First-principles data

dolomite-type SrSn(BO3)2 (space group R-3) (temperature: 300, mass of: Sr, mass: 40.1) was studied in Boltzmann equation in the hybrid HSE06, with Sr's mass set to 40.1, where its orientationally averaged κph at T = 300 K from the BTE with HSE06 force constants and an artificial mass for one element equals 8.33 W/m-K, its κL along the highest-κL direction with one element's mass modified (BTE, HSE06, 300 K) equals 9.92 W/m-K, its HSE06 Boltzmann-transport lattice thermal conductivity κl along the poorest-conducting direction at 300 K after mass substitution on one element equals 5.16 W/m-K, its phonon thermal conductivity anisotropy (highest/lowest direction) at 300 K from the Boltzmann equation in HSE06, with mass substitution on one element equals 1.92, its mean lattice thermal conductivity κl at 300 K from HSE06 Boltzmann transport, with all elements monoisotopic and one assigned a different mass equals 8.47 W/m-K and its mean frequency-normalised phonon broadening at 300 K from HSE06 Boltzmann transport with one element's atomic mass artificially changed equals 1.54 %.
Within Boltzmann equation in the hybrid HSE06, with Hf's mass set to 91.2, HfCuKSe₃ (space group Cmcm) (temperature: 300, mass of: Hf, mass: 91.2) is found to have an orientationally averaged κph at T = 300 K from the BTE with HSE06 force constants and an artificial mass for one element of 1.75 W/m-K, a κL along the highest-κL direction with one element's mass modified (BTE, HSE06, 300 K) of 2.53 W/m-K, a HSE06 Boltzmann-transport lattice thermal conductivity κl along the poorest-conducting direction at 300 K after mass substitution on one element of 0.51 W/m-K, a phonon thermal conductivity anisotropy (highest/lowest direction) at 300 K from the Boltzmann equation in HSE06, with mass substitution on one element of 5.00, a mean lattice thermal conductivity κl at 300 K from HSE06 Boltzmann transport, with all elements monoisotopic and one assigned a different mass of 1.76 W/m-K and a mean frequency-normalised phonon broadening at 300 K from HSE06 Boltzmann transport with one element's atomic mass artificially changed of 3.90 %.
ilmenite zinc tin trioxide (temperature: 300, mass of: Zn, mass: 45.0) was studied in Boltzmann equation in the hybrid HSE06, with Zn's mass set to 45, where its orientationally averaged κph at T = 300 K from the BTE with HSE06 force constants and an artificial mass for one element equals 6.96 W/m-K, its κL along the highest-κL direction with one element's mass modified (BTE, HSE06, 300 K) equals 7.71 W/m-K, its HSE06 Boltzmann-transport lattice thermal conductivity κl along the poorest-conducting direction at 300 K after mass substitution on one element equals 5.47 W/m-K, its phonon thermal conductivity anisotropy (highest/lowest direction) at 300 K from the Boltzmann equation in HSE06, with mass substitution on one element equals 1.41, its mean lattice thermal conductivity κl at 300 K from HSE06 Boltzmann transport, with all elements monoisotopic and one assigned a different mass equals 7.03 W/m-K and its mean frequency-normalised phonon broadening at 300 K from HSE06 Boltzmann transport with one element's atomic mass artificially changed equals 2.45 %.
Ca₃BO₃P (space group P6₃/mmc) (temperature: 300, mass of: Ca, mass: 87.6) was studied in Boltzmann equation in the hybrid HSE06, with Ca's mass set to 87.6, where its orientationally averaged κph at T = 300 K from the BTE with HSE06 force constants and an artificial mass for one element equals 2.39 W/m-K, its κL along the highest-κL direction with one element's mass modified (BTE, HSE06, 300 K) equals 2.73 W/m-K, its HSE06 Boltzmann-transport lattice thermal conductivity κl along the poorest-conducting direction at 300 K after mass substitution on one element equals 2.22 W/m-K, its phonon thermal conductivity anisotropy (highest/lowest direction) at 300 K from the Boltzmann equation in HSE06, with mass substitution on one element equals 1.23, its mean lattice thermal conductivity κl at 300 K from HSE06 Boltzmann transport, with all elements monoisotopic and one assigned a different mass equals 2.45 W/m-K and its mean frequency-normalised phonon broadening at 300 K from HSE06 Boltzmann transport with one element's atomic mass artificially changed equals 3.67 %.
Within Boltzmann equation in the hybrid HSE06, with Ga's mass set to 52, InGaTeO6 (space group P321) (temperature: 300, mass of: Ga, mass: 52.0) is found to have an orientationally averaged κph at T = 300 K from the BTE with HSE06 force constants and an artificial mass for one element of 8.74 W/m-K, a κL along the highest-κL direction with one element's mass modified (BTE, HSE06, 300 K) of 9.27 W/m-K, a HSE06 Boltzmann-transport lattice thermal conductivity κl along the poorest-conducting direction at 300 K after mass substitution on one element of 8.47 W/m-K, a phonon thermal conductivity anisotropy (highest/lowest direction) at 300 K from the Boltzmann equation in HSE06, with mass substitution on one element of 1.09, a mean lattice thermal conductivity κl at 300 K from HSE06 Boltzmann transport, with all elements monoisotopic and one assigned a different mass of 8.82 W/m-K and a mean frequency-normalised phonon broadening at 300 K from HSE06 Boltzmann transport with one element's atomic mass artificially changed of 1.33 %.
Within Boltzmann equation in the hybrid HSE06, with Mg's mass set to 65.4, Mg₂BaSb₂ (space group P3̄m1) (temperature: 300, mass of: Mg, mass: 65.4) is found to have an orientationally averaged κph at T = 300 K from the BTE with HSE06 force constants and an artificial mass for one element of 4.05 W/m-K, a κL along the highest-κL direction with one element's mass modified (BTE, HSE06, 300 K) of 4.22 W/m-K, a HSE06 Boltzmann-transport lattice thermal conductivity κl along the poorest-conducting direction at 300 K after mass substitution on one element of 3.70 W/m-K, a phonon thermal conductivity anisotropy (highest/lowest direction) at 300 K from the Boltzmann equation in HSE06, with mass substitution on one element of 1.14, a mean lattice thermal conductivity κl at 300 K from HSE06 Boltzmann transport, with all elements monoisotopic and one assigned a different mass of 4.10 W/m-K and a mean frequency-normalised phonon broadening at 300 K from HSE06 Boltzmann transport with one element's atomic mass artificially changed of 1.09 %.
strontium tetraborate (SrB₄O₇) (space group Pmn2₁) (temperature: 300, grain: 20, mass of: Sr, mass: 16.0) was studied in Boltzmann equation in the hybrid HSE06, with Sr's mass set to 16, where its orientationally averaged κph at T = 300 K from the BTE with HSE06 force constants and an artificial mass for one element equals 22.00 W/m-K, its κL along the highest-κL direction with one element's mass modified (BTE, HSE06, 300 K) equals 24.98 W/m-K, its HSE06 Boltzmann-transport lattice thermal conductivity κl along the poorest-conducting direction at 300 K after mass substitution on one element equals 17.84 W/m-K, its phonon thermal conductivity anisotropy (highest/lowest direction) at 300 K from the Boltzmann equation in HSE06, with mass substitution on one element equals 1.40, its mean lattice thermal conductivity κl at 300 K from HSE06 Boltzmann transport, with all elements monoisotopic and one assigned a different mass equals 22.31 W/m-K and its mean frequency-normalised phonon broadening at 300 K from HSE06 Boltzmann transport with one element's atomic mass artificially changed equals 0.61 %.
double perovskite Ba2MnWO6 (space group Fm-3m) (temperature: 300, mass of: W, mass: 96.0) was studied in Boltzmann equation in the hybrid HSE06, with W's mass set to 96 (remark: without scattering by spins), where its orientationally averaged κph at T = 300 K from the BTE with HSE06 force constants and an artificial mass for one element equals 3.54 W/m-K, its κL along the highest-κL direction with one element's mass modified (BTE, HSE06, 300 K) equals 3.54 W/m-K, its HSE06 Boltzmann-transport lattice thermal conductivity κl along the poorest-conducting direction at 300 K after mass substitution on one element equals 3.54 W/m-K, its phonon thermal conductivity anisotropy (highest/lowest direction) at 300 K from the Boltzmann equation in HSE06, with mass substitution on one element equals 1.00, its mean lattice thermal conductivity κl at 300 K from HSE06 Boltzmann transport, with all elements monoisotopic and one assigned a different mass equals 3.55 W/m-K and its lattice thermal conductivity along the a axis at 300 K from the Boltzmann transport equation using HSE06, with the mass of one element altered equals 3.54 W/m-K.
Within Boltzmann equation in the hybrid HSE06, with Mn's mass set to 40.1, Ca3MnO4 (space group C2/m) (temperature: 300, mass of: Mn, mass: 40.1) (remark: without scattering by spins) is found to have an orientationally averaged κph at T = 300 K from the BTE with HSE06 force constants and an artificial mass for one element of 4.92 W/m-K, a κL along the highest-κL direction with one element's mass modified (BTE, HSE06, 300 K) of 5.78 W/m-K, a HSE06 Boltzmann-transport lattice thermal conductivity κl along the poorest-conducting direction at 300 K after mass substitution on one element of 4.42 W/m-K, a phonon thermal conductivity anisotropy (highest/lowest direction) at 300 K from the Boltzmann equation in HSE06, with mass substitution on one element of 1.31, a mean lattice thermal conductivity κl at 300 K from HSE06 Boltzmann transport, with all elements monoisotopic and one assigned a different mass of 4.96 W/m-K and a lattice thermal conductivity along the a axis at 300 K from the Boltzmann transport equation using HSE06, with the mass of one element altered of 4.57 W/m-K.
Mg2ZnS3 (space group Cmc21) (temperature: 300, mass of: Mg, mass: 65.4) was studied in Boltzmann equation in the hybrid HSE06, with Mg's mass set to 65.4, where its orientationally averaged κph at T = 300 K from the BTE with HSE06 force constants and an artificial mass for one element equals 22.91 W/m-K, its κL along the highest-κL direction with one element's mass modified (BTE, HSE06, 300 K) equals 24.03 W/m-K, its HSE06 Boltzmann-transport lattice thermal conductivity κl along the poorest-conducting direction at 300 K after mass substitution on one element equals 21.70 W/m-K, its phonon thermal conductivity anisotropy (highest/lowest direction) at 300 K from the Boltzmann equation in HSE06, with mass substitution on one element equals 1.11, its mean lattice thermal conductivity κl at 300 K from HSE06 Boltzmann transport, with all elements monoisotopic and one assigned a different mass equals 24.48 W/m-K and its mean frequency-normalised phonon broadening at 300 K from HSE06 Boltzmann transport with one element's atomic mass artificially changed equals 1.50 %.
Within Boltzmann equation in the hybrid HSE06, with Cd's mass set to 24.3, CuCd₂P₂O₈ (space group P1̄) (temperature: 300, mass of: Cd, mass: 24.3) (remark: without scattering by spins) is found to have an orientationally averaged κph at T = 300 K from the BTE with HSE06 force constants and an artificial mass for one element of 5.95 W/m-K, a κL along the highest-κL direction with one element's mass modified (BTE, HSE06, 300 K) of 6.93 W/m-K, a HSE06 Boltzmann-transport lattice thermal conductivity κl along the poorest-conducting direction at 300 K after mass substitution on one element of 4.56 W/m-K, a phonon thermal conductivity anisotropy (highest/lowest direction) at 300 K from the Boltzmann equation in HSE06, with mass substitution on one element of 1.52, a mean lattice thermal conductivity κl at 300 K from HSE06 Boltzmann transport, with all elements monoisotopic and one assigned a different mass of 5.96 W/m-K and a lattice thermal conductivity along the a axis at 300 K from the Boltzmann transport equation using HSE06, with the mass of one element altered of 6.72 W/m-K.
Within Boltzmann equation in the hybrid HSE06, with Y's mass set to 114.8, double perovskite yttrium nickel manganite (temperature: 300, mass of: Y, mass: 114.8) (remark: without scattering by spins) is found to have an orientationally averaged κph at T = 300 K from the BTE with HSE06 force constants and an artificial mass for one element of 7.00 W/m-K, a κL along the highest-κL direction with one element's mass modified (BTE, HSE06, 300 K) of 7.42 W/m-K, a HSE06 Boltzmann-transport lattice thermal conductivity κl along the poorest-conducting direction at 300 K after mass substitution on one element of 6.57 W/m-K, a phonon thermal conductivity anisotropy (highest/lowest direction) at 300 K from the Boltzmann equation in HSE06, with mass substitution on one element of 1.13, a mean lattice thermal conductivity κl at 300 K from HSE06 Boltzmann transport, with all elements monoisotopic and one assigned a different mass of 7.03 W/m-K and a lattice thermal conductivity along the a axis at 300 K from the Boltzmann transport equation using HSE06, with the mass of one element altered of 7.06 W/m-K.